Simulation summary

gallium mononitride (GaN), gallium-site potassium (K(Ga)), charge -1, spin 1/2, about Cs symmetry, nucleus: Ga with 4 N at 1.94 to 1.98 Å, 4.95 Å from the atom with the most spin by DD-PBE0 on HSE06 geometries (remark: the isotropic part lacks core polarization) => isotropic hyperfine parameter a(⁶⁹Ga) -4.90 MHz, anisotropic part (A∥ − a_iso)/2 of the ⁶⁹Ga hyperfine interaction 0.17 MHz
beta-gallium sesquioxide in C2/m, no. 12, gallium-site vanadium, charge +1, spin 1/2, on the Ga site with 6 O at a mean 2.00 Å, about Cs symmetry, nucleus: Ga with 6 O at 1.92 to 2.15 Å, 3.15 Å from the atom with the most spin, mean of 2 alike by r2SCAN on HSE06 geometries (remark: the isotropic part lacks core polarization; in a test radical the isotropic part was over 25% off the all-electron value) => isotropic hyperfine parameter a(⁶⁹Ga) 7.24 MHz, anisotropic part (A∥ − a_iso)/2 of the ⁶⁹Ga hyperfine interaction 0.58 MHz